Task: estimate the WC result for CrCu3 (Pm-3m) (remark: not the ground state).
Answer: magnetic moment per atom 1.02 μB/atom